Computed values

- polar Pca2₁ ZrO<sub>2</sub> containing In on 6.25% of cation sites together with compensating O-site vacancies on 1.56% of O sites, epitaxial constraint: polar phase (111), biaxial strain -2%, orientation of lowest energy for this phase, 1 SQS, Zr<sub>30</sub>In<sub>2</sub>O<sub>63</sub>: LDA (remark: not checked against measurements) energy relative to the polar Pca21 film -0.2 meV per formula unit
- O-deficient, La-doped monoclinic ZrO<sub>2</sub> (P21/c), 6.25% of cation sites holding La and 1.56% of O sites empty for charge neutrality, epitaxial constraint: polar phase (111), biaxial strain 0%, orientation of lowest energy for this phase, 1 SQS, Zr<sub>30</sub>La<sub>2</sub>O<sub>63</sub>: r2SCAN (remark: not checked against measurements; the monoclinic phase is strongly distorted) energy relative to the polar Pca21 film 60.3 meV per formula unit
- lanthanum-doped tetragonal Hf<sub>0.5</sub>Zr<sub>0.5</sub>O<sub>2</sub> (space group P42/nmc) with La on 12.5% of its cation sites and compensating vacancies on 3.12% of its O sites, epitaxial constraint: polar phase (111), biaxial strain +2%, orientation of lowest energy for this phase, 1 SQS, Hf<sub>14</sub>Zr<sub>14</sub>La<sub>4</sub>O<sub>62</sub>: HSE06 on r2SCAN+rVV10 geometries (remark: the same calculation in r2SCAN+rVV10 missed its lab check; the polar phase is strongly distorted; the tetragonal cell is distorted, and is tetragonal only on average) energy relative to the polar Pca21 film -36.6 meV per formula unit
- polar Pca2₁ HfO<sub>2</sub> containing Lu on 6.25% of cation sites together with compensating O-site vacancies on 1.56% of O sites, epitaxial constraint: polar phase (001), biaxial strain 0%, orientation of lowest energy for this phase, 1 SQS, Hf<sub>30</sub>Lu<sub>2</sub>O<sub>63</sub>: r2SCAN+rVV10 (remark: not checked against measurements) energy relative to the polar Pca21 film 0.0 meV per formula unit
- polar Pca2₁ HfO<sub>2</sub> containing Y on 12.5% of cation sites together with compensating O-site vacancies on 3.12% of O sites, epitaxial constraint: polar phase (001), biaxial strain 0%, orientation of lowest energy for this phase, 1 SQS, Hf<sub>28</sub>Y<sub>4</sub>O<sub>62</sub>: PBEsol (remark: not checked against measurements) energy relative to the polar Pca21 film 0.0 meV per formula unit
- O-deficient, Ba-doped monoclinic Hf<sub>0.5</sub>Zr<sub>0.5</sub>O<sub>2</sub> (P21/c), 3.12% of cation sites holding Ba and 1.56% of O sites empty for charge neutrality, epitaxial constraint: polar phase (111), biaxial strain 0%, orientation of lowest energy for this phase, 1 SQS, Zr<sub>16</sub>Hf<sub>15</sub>BaO<sub>63</sub>: HSE06 on r2SCAN+rVV10 geometries (remark: not checked against measurements; the monoclinic phase is strongly distorted) energy relative to the polar Pca21 film 35.3 meV per formula unit
- monoclinic (P21/c) HfO2 with Sc on 6.25% of the cation sites and compensating vacancies on 1.56% of the O sites, clamped to the polar phase's (111) plane at -2% biaxial strain, in its own lowest orientation, one quasi-random Hf30Sc2O63 cell: LDA (remark: not checked against measurements; the monoclinic phase is strongly distorted) energy relative to the polar Pca21 film 14.5 meV per formula unit
- o-ZrO<sub>2</sub> (Pca2₁, polar), epitaxial constraint: polar phase (011), biaxial strain 0%, orientation chosen by lowest energy for this phase: r2SCAN (remark: not checked against measurements) energy relative to the polar Pca21 film 0.0 meV per formula unit